Calculated properties

Compound & Space group & Case & Method & Calculated energy band gap [eV] \\
\hline
In6N3PAs2 & P31m & at 4 GPa & HSE & 0.00 \\
orthorhombic SrCaAl4Pt2Pb2 & #38 & - & HISS & 0.00 \\
Mg3Sn2Te5 & C2/m & - & GW (G₀W₀@r2SCAN) & 0.59 \\
tetragonal Y4RuCu3 intermetallic & #123 & - & r2SCAN-L & 0.00 \\